- SrSc2FeO6 [R-3], cobalt-for-iron substitution (Co_Fe), 1 in 4: GGA-PBEsol (remark: doubtful) ΔE_sub 0.80 eV
- Ba3In2O5Se [P4/mmm], Bi substituting for Se, 1 in 4: r²SCAN ΔE_sub 3.31 eV
- chalcopyrite AIS [I-42d], zirconium-for-silver substitution (Zr_Ag), 1 in 10: HSE (remark: doubtful: it includes the strain energy of another functional's geometry) ΔE_sub 0.39 eV
- Gd3TaO7 [C2221], selenium-for-oxygen substitution (Se_O) (site 3 of 5), 1 in 28: HSE ΔE_sub 5.07 eV